{"compound": "germanium monosulfide", "space_group": "Cmcm", "method": "r²SCAN+rVV10", "magnetization M [Bohr magnetons per atom]": 0.0}
{"compound": "Co6Al5Si (cobalt aluminum silicide)", "space_group": "Cmmm", "method": "r2SCAN", "mean atomic volume [Å³ per atom]": 11}
{"compound": "2H-NbS2", "space_group": "P63/mmc", "method": "r²SCAN+rVV10", "mean atomic volume [Å³ per atom]": 20}
{"compound": "CaIn intermetallic", "space_group": "I4/mmm", "method": "r2SCAN", "formation enthalpy [eV atom⁻¹]": -0.6}
{"compound": "Cd3Se2S", "space_group": "P3m1", "system": "(11-20) surface", "method": "r²SCAN+rVV10", "γ_surf [J/m^2]": 0.5}
{"compound": "ordered SnTe0.25S0.75", "space_group": "Pm", "method": "r²SCAN+rVV10", "G-modulus [GPa]": 20, "E [GPa]": 50}
{"compound": "Cd2Ge2As3P", "space_group": "C2", "method": "r²SCAN+rVV10", "magnetization M [Bohr magnetons per atom]": 0.0}
{"compound": "YZr2N (yttrium zirconium nitride)", "space_group": "Cmmm", "method": "r2SCAN", "formation enthalpy [eV atom⁻¹]": -1.0}